rev-vdW-DF2 run on MoSnSe₄ in P6̄m2, No. 187, As dopant on a Se site (next to 3 Mo), on 1 of 16 sublattice sites finished: density of states within about 0.4 eV of the Fermi energy = 0.348 states/eV per atom
DFT-r2SCAN run on HfTi₂CN₂ in I4/mmm, No. 139 finished: density of states within about 0.4 eV of the Fermi energy = 0.355 states/eV per atom